orthorhombic CsFeS2 (space group Imm2), neutral O at an interstitial site, 32 atoms per supercell, pure elements as reference / r²SCAN / formation enthalpy -0.62 eV
trigonal SnGe7Si4 (space group P3m1), neutral Si antisite on the Ge site (site 4 of 7), 48 atoms per supercell, pure elements as reference / GGA-PBEsol / formation enthalpy 0.02 eV